Computed values

[r2SCAN+rVV10] Si(100)-(2×1):H,OH (one of each per dimer, OH at the same end of every dimer in a row), band of the antisymmetric C-H stretch of CH3 bonded to N (the higher in wavenumber of 2 such; 2 modes per cell) at the reacting site after the step O-H* + Hf(NEtMe)4 → O-Hf(NEtMe)3* + HNEtMe, 1.2 nm² cell (remark: the product may have lower forms): avg. bond length (stretching bonds) = 1.095 Å, bond-parallel Cartesian force constant k_∥ between the two bonded atoms = 29.0 eV/Å²